Simulation summary

formula & space group & theory & result \\
\hline
MnCo$_{2}$Ni$_{5}$ & Cmmm & LDA (VWN) & density of states within about 0.2 eV of the Fermi level 1.302 states/eV per atom; spin polarisation near the Fermi level -29.65 %; largest spin moment on one atom 2.573 μB \\
TiAgCo$_{2}$ & P4/mmm & DFT-LDA & density of states within about 0.2 eV of the Fermi level 0.825 states/eV per atom; mean Fermi velocity 2.018 10⁵ m/s; spin polarisation near the Fermi level -78.30 %; largest spin moment on one atom 0.554 μB \\